Calculated properties

r2SCAN on HSE06 geometries run on 4H-carborundum (P6_3mc, no. 186), C–F defect pair (C_i–F_i), polytype 4H, defect charge -2, total spin 1/2, point group close to Cs finished: net spin on all the C atoms = 0.78 electrons, net spin on all the F atoms = 0.00 electrons, net spin on all the Si atoms = 0.22 electrons